First-principles data

Within HSE06-D3(BJ)//r2SCAN+rVV10 with a ωB97M-V cluster correction, the etch step (*NH)(*O)2SiF + HCl(g) → (*NH)(*O)SiClF + *OH (HCl breaking the Si-O back bond; NH in place of one of the site's O neighbours) on hydroxylated (101) face of α-cristobalite (SiO2) bearing 4.9 Q³ silanols per nm² (1.63 nm² cell) (remark: r2SCAN+rVV10 missed its lab check on barriers) is found to have a ΔE‡ relative to the adsorbed reactants of 1.55 eV, a transition state energy ETS referenced to the free reactants of 1.20 eV and a reverse barrier height of 0.36 eV.